First-principles data

[PET-OMat-S (machine-learned potential)] hexagonal CoFe₂ (space group P6̄m2, hexagonal), Pd incorporated on the Co sublattice, 1 in 18: substitution energy = 0.30 eV
[optB88-vdW] Ga₂HfY₂, (100) slab, about 14 Å thick (on the ordered crystal's own axes): density of states within about 0.2 eV of the Fermi energy = 1.065 states/eV per atom
[PBEsol] Ta5Mo4 (space group P-3m1), V substituting for Ta (site 3 of 3), 1 in 20: substitution energy = 0.21 eV
[PBEsol+DMFT] Fe3SnGe, (10-11) film, about 8 Å thick (on the ordered crystal's own axes): long-time d-shell moment in the paramagnet (maximum over sites) = 2.068 μB, maximum instantaneous local moment of a d shell = 2.462 μB
[PBEsol] tetragonal CoIr₂Zn (space group I4̄m2, tetragonal): c13 = 226.3 GPa, c33 = 420.0 GPa, c44 = 158.6 GPa, Hill-averaged Poisson ratio = 0.316, v_L (polycrystal) = 5.166 km s⁻¹, transverse sound velocity v_t of the polycrystalline aggregate = 2.681 km s⁻¹
[SevenNet-0 (machine-learned potential)] orthorhombic inverse perovskite OSiSr₃: enthalpy of formation = -1.35 eV/atom
[PET-OMat-S (machine-learned potential)] TlSe-type In₀.₅Ga₀.₅Te, Se incorporated on the Ga sublattice, 1 in 8: substitution energy = 1.78 eV
[HSE06] tetragonal Ga₄InRhY (space group P4/mmm, tetragonal), Sn incorporated on the Ga sublattice, 1 in 16: density of states within about 0.4 eV of the Fermi energy = 0.257 states/eV per atom